First-principles data

PET-OMat-S (machine-learned potential) gives Ag2SiSe3 (space group P21/c) a bulk modulus of 29 GPa.

PBEsol predicts that Li2BeSi (space group Imm2) has a bulk modulus of 66 GPa.

MACE-MPA-0+D3(BJ) (machine-learned potential) predicts that LuSc5IrO12 (space group P1) has a bulk modulus of 163 GPa.

PBEsol gives Ac2Cu2O5 (space group C2/m) a bulk modulus of 119 GPa.

PBEsol gives Au4CuGa (space group Cmmm) a bulk modulus of 160 GPa.

PET-OMat-S (machine-learned potential) predicts that SrAgAuSiTe3Se (space group P1) has a bulk modulus of 19 GPa.

r²SCAN gives Zr3Co3Zn2Hg (space group Amm2) (remark: doubtful) a bulk modulus of 130 GPa.

PBEsol predicts that MgPb7Se8 (space group C2/m) has a bulk modulus of 53 GPa.

MACE-MPA-0+D3(BJ) (machine-learned potential) predicts that Hf4Te3SeH4I4 (space group R3m) has a bulk modulus of 34 GPa.

PBEsol gives CoNbGe2 (space group P4/nmm) a bulk modulus of 172 GPa.

HSE06 predicts that Zr3GeO8 (space group P-43m) has a bulk modulus of 241 GPa.

PET-OMat-S (machine-learned potential) gives Co3Cu (space group P-6m2) a bulk modulus of 167 GPa.

PBEsol gives Li2TlAsSe3S (space group Cm) a bulk modulus of 27 GPa.

PBEsol predicts that LiAgAl2S4 (space group I-4) has a bulk modulus of 59 GPa.

PET-OMat-S (machine-learned potential) predicts that HfZr2NbN4 (space group R-3m) has a bulk modulus of 252 GPa.

MACE-MPA-0 (machine-learned potential) predicts that Ti2NiAs (space group P21/m) has a bulk modulus of 136 GPa.

LC-ωPBE gives Li2BaSrBi2 (space group C2/m) a bulk modulus of 34 GPa.

PBEsol predicts that Mg4ZnSSe4 (space group P1) has a bulk modulus of 53 GPa.

PBEsol gives Nb2PtGa3 (space group P63/mmc) a bulk modulus of 187 GPa.

PET-OMAD-S (machine-learned potential) gives Zr2N (space group P-3m1) a bulk modulus of 142 GPa.

PBEsol predicts that Pb5Se4Te (space group I4/mmm) has a bulk modulus of 51 GPa.

PBEsol gives La4N2O (space group R-3m) a bulk modulus of 67 GPa.

PBEsol predicts that Ta7Nb (space group I4/mmm) has a bulk modulus of 204 GPa.

MACE-MPA-0 (machine-learned potential) predicts that Sc8AsP3Sb4 (space group I4/mmm) has a bulk modulus of 74 GPa.